Calculated properties

At the r2SCAN meta-GGA level, Y₄GaAlN₆ (C2/m, monoclinic) shows a ΔHf of -1.43 eV/atom.
According to PET-OMat-S (machine-learned potential), Fe₂NiZnN (P4/mmm, tetragonal) has a ΔHf of -0.16 eV/atom.
According to DFT (PBEsol), Ba₂PtCu (P2₁/m, monoclinic) has a ΔHf of -0.39 eV/atom.
According to mBEEF, YTaN2O (Fmmm) (remark: doubtful: it includes the strain energy of another functional's geometry) has a ΔHf of -2.03 eV/atom.
At the MACE-MPA-0 (machine-learned potential) level, Sr₂Ca₂Sb₂Se (I4/mmm, tetragonal) shows a ΔHf of -1.24 eV/atom.
According to r2SCAN meta-GGA, MoHf₂Se₃Te₃ (P3m1, trigonal) (remark: doubtful: it includes the strain energy of another functional's geometry) has a ΔHf of -0.96 eV/atom.
At the r2SCAN meta-GGA level, ZrTi5Ga2O2 (Amm2) shows a ΔHf of -1.46 eV/atom.
At the SCAN+rVV10 level, niobium oxide diiodide (C2/m, monoclinic) shows a ΔHf of -1.64 eV/atom.
According to r2SCAN meta-GGA, Sn₅Pb₃Si₂ (Imm2, orthorhombic) has a ΔHf of 0.19 eV/atom.
At the DFT (PBEsol) level, CrMnGe (P63/mmc) shows a ΔHf of 0.03 eV/atom.
At the HSE06 hybrid DFT level, MoAl₂ (I4/mmm, tetragonal) shows a ΔHf of -0.09 eV/atom.
At the r2SCAN meta-GGA level, K₃BBi₂ (C2/c, monoclinic) shows a ΔHf of -0.18 eV/atom.
According to SOGGA11, RuCo₄Ga₃ (P4/mmm, tetragonal) has a ΔHf of -0.12 eV/atom.
At the RPA@r2SCAN level, Cd2WMoN4 (P-6m2) shows a ΔHf of -0.07 eV/atom.
According to DFT (PBEsol), Cr₂TiNbN₄ (Cm, monoclinic) (remark: doubtful: the cell's symmetry or starting geometry may have kept it from a lower structure) has a ΔHf of -1.03 eV/atom.
According to r2SCAN-L, Hf₂TaCoSi₄ (Pmm2, orthorhombic) (remark: doubtful: it includes the strain energy of another functional's geometry) has a ΔHf of -0.27 eV/atom.